{"formula": "Si9 Sn1", "sg": "I4̄, tetragonal", "xc": "PBEsol", "lowest q = 0 optical phonon frequency ν_opt (minus sign if imaginary) [cm⁻¹]": 120.1}
{"formula": "P2 Sc1 Y2 Zr1", "sg": "Immm, orthorhombic", "case": "+1.6% biaxial strain parallel to (001)", "xc": "PET-OMAD-S (machine-learned potential)", "lowest q = 0 optical phonon frequency ν_opt (minus sign if imaginary) [cm⁻¹]": 127.4}
{"formula": "zirconium(IV) telluride", "sg": "R3̄m, rhombohedral", "xc": "optB88-vdW", "lowest q = 0 optical phonon frequency ν_opt (minus sign if imaginary) [cm⁻¹]": 18.42}
{"formula": "M'-yttrium orthotantalate", "case": "-1.5% biaxial strain parallel to (010)", "xc": "PBEsol", "lowest q = 0 optical phonon frequency ν_opt (minus sign if imaginary) [cm⁻¹]": 120.8, "orientationally averaged electronic relative permittivity εr,∞": 4.699, "polarization-averaged long-wavelength refractive index": 2.168}
{"formula": "Bi1 Ga1 S6 Sb2", "sg": "R3m, rhombohedral", "case": "in the BiInSb₂S₆ lattice", "xc": "r²SCAN+D3(BJ)", "lowest q = 0 optical phonon frequency ν_opt (minus sign if imaginary) [cm⁻¹]": -54.26}
{"formula": "Li1 Na1 P1 Rb1", "sg": "R3m, rhombohedral", "xc": "PET-OMat-S (machine-learned potential)", "lowest q = 0 optical phonon frequency ν_opt (minus sign if imaginary) [cm⁻¹]": 66.67}
{"formula": "F6 Hg1 Pb1", "sg": "R3̄, rhombohedral", "xc": "HSE06", "remark": "doubtful: it relaxed to a cell whose proportions differ from the given one's by over 8%", "lowest q = 0 optical phonon frequency ν_opt (minus sign if imaginary) [cm⁻¹]": 65.67}
{"formula": "Co2 In3 Ti3", "sg": "P6̄2m, hexagonal", "case": "in the Zr₃Co₂In₃ lattice", "xc": "PBEsol", "lowest q = 0 optical phonon frequency ν_opt (minus sign if imaginary) [cm⁻¹]": 42.23}
{"formula": "Ir4 Mg3 Ti1", "sg": "P4/mmm, tetragonal", "xc": "SevenNet-0 (machine-learned potential)", "lowest q = 0 optical phonon frequency ν_opt (minus sign if imaginary) [cm⁻¹]": 58.27}
{"formula": "Cd1 Mg2 S1 Te2", "sg": "C222, orthorhombic", "xc": "PBEsol", "lowest q = 0 optical phonon frequency ν_opt (minus sign if imaginary) [cm⁻¹]": 14.40}
{"formula": "CaCu3B", "sg": "P-6m2", "xc": "MACE-MPA-0 (machine-learned potential)", "lowest q = 0 optical phonon frequency ν_opt (minus sign if imaginary) [cm⁻¹]": 98.81}
{"formula": "Ag1 Cu2 Sn1", "sg": "I4̄m2, tetragonal", "xc": "PBEsol", "lowest q = 0 optical phonon frequency ν_opt (minus sign if imaginary) [cm⁻¹]": 91.22, "300 K lattice-scattering resistivity in the basal plane [micro-ohm cm]": 7.481, "c-axis electron-phonon resistivity at 300 K [micro-ohm cm]": 8.245, "electron-phonon mass enhancement parameter λ": 0.328, "300 K electron mean free path [nm]": 13.70}
{"formula": "Cl4 K2 Se1", "sg": "I4/mmm, tetragonal", "case": "in the K₂TeCl₄ lattice", "xc": "vdW-DF2", "lowest q = 0 optical phonon frequency ν_opt (minus sign if imaginary) [cm⁻¹]": 56.55}
{"formula": "RbScO2", "sg": "P63/mmc", "case": "-1% uniaxial strain along [1-100]", "xc": "CAM-B3LYP", "lowest q = 0 optical phonon frequency ν_opt (minus sign if imaginary) [cm⁻¹]": 68.22}
{"formula": "potassium aurate(III)", "sg": "Cmcm, orthorhombic", "case": "-0.75% biaxial strain parallel to (001)", "xc": "r2SCAN", "lowest q = 0 optical phonon frequency ν_opt (minus sign if imaginary) [cm⁻¹]": 79.40, "orientationally averaged electronic relative permittivity εr,∞": 3.521, "polarization-averaged long-wavelength refractive index": 1.877}
{"formula": "Ni1 Si1 Ti1", "sg": "P6̄2m, hexagonal", "xc": "MACE-MPA-0 (machine-learned potential)", "lowest q = 0 optical phonon frequency ν_opt (minus sign if imaginary) [cm⁻¹]": 131.0}